DFT results

According to PET-OMat-S (machine-learned potential), the (110) surface of PtInGa in F-43m (10.9 Å film) has a surface energy γ of 0.69 J m⁻².